{"compound": "LiYTi2O6", "space_group": "R3", "system": "+1% uniaxial strain along [11-20]", "method": "DFT (PBEsol)", "remark": "doubtful", "CBM effective mass [m0]": 1.88}
{"compound": "rhombohedral In7Te10", "space_group": "R32", "system": "at a pressure of 4.5 GPa", "method": "DFT (r2SCAN)", "CBM effective mass [m0]": 0.37}
{"compound": "trigonal CaSn2Te3", "space_group": "P-3m1", "system": "biaxially strained by +1% in the (0001) plane", "method": "BEEF-vdW", "CBM effective mass [m0]": 0.18}
{"compound": "orthorhombic In3Al2B3P8", "space_group": "P222", "system": "+2% (010) biaxial strain, out-of-plane dimension fixed", "method": "MS-B86bl", "CBM effective mass [m0]": 0.29}
{"compound": "monoclinic Cd3BeS2Te2", "space_group": "Pm", "method": "DFT (PBEsol)", "CBM effective mass [m0]": 0.12}
{"compound": "monoclinic HfSi3S8", "space_group": "C2/m", "method": "TPSS", "CBM effective mass [m0]": 0.39}
{"compound": "monoclinic Rb2K2Zn2SiGe", "space_group": "Cm", "system": "Cm configuration, 67% heteroatomic pairs", "method": "HLE16", "CBM effective mass [m0]": 0.89}
{"compound": "monoclinic C2H12Ga2N2", "space_group": "P21/c", "system": "at a pressure of 1.5 GPa", "method": "r2SCAN+D3(BJ)", "remark": "doubtful", "CBM effective mass [m0]": 1.50}
{"compound": "orthorhombic SnGeSe2", "space_group": "Pmn21", "method": "rev-vdW-DF2", "remark": "doubtful", "CBM effective mass [m0]": 0.24}
{"compound": "InGaSe2", "space_group": "P3m1", "method": "DFT (r2SCAN)", "CBM effective mass [m0]": 0.13}
{"compound": "cubic SiC2N4", "space_group": "Pn-3m", "system": "biaxially strained by +1% in the (001) plane", "method": "WC", "remark": "doubtful", "CBM effective mass [m0]": 0.83}
{"compound": "NaClF6", "space_group": "R-3", "method": "DFT-LDA", "remark": "doubtful", "CBM effective mass [m0]": 1.98}
{"compound": "hexagonal RbBeAs", "space_group": "P63/mmc", "method": "DFT-LDA", "CBM effective mass [m0]": 0.21}
{"compound": "hexagonal PtSSe", "space_group": "P63mc", "system": "at the lattice parameters of HfSSe", "method": "SCAN+rVV10", "CBM effective mass [m0]": 0.34}
{"compound": "orthorhombic H3GaNF3", "space_group": "Aem2", "system": "+2.25% (010) biaxial strain, out-of-plane dimension fixed", "method": "WC", "CBM effective mass [m0]": 0.56}
{"compound": "monoclinic PbAl2O4", "space_group": "P21/m", "method": "AM05", "CBM effective mass [m0]": 0.88}